Computed values

- substitutional P on the Al site at the Σ3 (112)[1-10] symmetric tilt grain boundary of CsCl-type RuAl, Al-site substitution at the loosest site, GB area per solute 0.87 nm²: r²SCAN (remark: not checked against measurements; the host has moments that may be an artifact) segregation energy from a substitutional site in bulk RuAl (negative if bound) 0.41 eV
- Al substituting for Ru at the metastable form of the coincidence interface of RuAl(110) with O-terminated α-quartz SiO2(0001), substituting on the most open Ru site, one antisite atom per 1.26 nm², matched at 10:6 surface cells, rotated by 0°, SiO2 strained by 1.1% and -1%: r²SCAN (remark: not checked against measurements; an idealized interface, with no sites tried inside the SiO2; the partner has distorted; the clean interface may be only metastable; may not be fully relaxed; the host has moments that may be an artifact; the interface was relaxed in a higher electronic state) segregation energy from a substitutional site in bulk RuAl (negative if bound) -2.62 eV